Calculated properties

| crystal | system | functional | remark | net per-cycle Rh growth at 200 °C [atoms/nm²] |
|---|---|---|---|---|
| Rh growth on the Rh(111) surface by thermal ALD with Rh(EtCp)(COD)/HI/H2 cycles | doses: 10 Pa for 2 s then 100 Pa for 10 s then 100 Pa for 10 s, with 5 s purges, cod: 1,5-cyclooctadiene | a mean-field microkinetic model on optB88-vdW//rev-vdW-DF2 (worse than guessing on published processes) | this model missed its lab check; the model has no sink for the precursor's carbon, so any that stays limits growth; no growth of Rh, with solid C favoured; that may be false, as this functional puts deposition too far uphill | 0.00 |